When Cu in hcp Ru at the symmetric tilt grain boundary with boundary plane (10-13) and rotation axis [1-210] (one solute per 0.67 nm² of boundary area) is calculated with DFT (r2SCAN) (remark: not checked against measurements; the host has moments that may be an artifact), the solute energy at the most stable free-surface site on either side of the fracture, relative to substitutional solution in bulk Ru (negative = segregates) is -1.32 eV.